DFT results

GGA-PBE run on PdGe (No. 194), wurtzite starting geometry finished: ΔE (vs. Pnma phase) = 340.0 meV/atom